Compound  Case  Functional  Remark  Electronic energy change of the reaction, ΔE [eV]  Reaction free energy at 200 °C with each gas at 1 bar [eV]  Reaction free energy at 300 °C with each gas at 1 bar [eV]  Reaction free energy at 400 °C with each gas at 1 bar [eV]
reaction Sc(Me-amd)3(g) + SiH3Cl(g) → ScSi(s) + 3 C2H4(g) + 6 HCN(g) + 11/2 H2(g) + HCl(g)  Me-amd: N,N'-dimethylacetamidinate  optB88-vdW//rev-vdW-DF2  this method missed its lab check, putting depositions too far uphill  15.01  4.21  2.31  0.41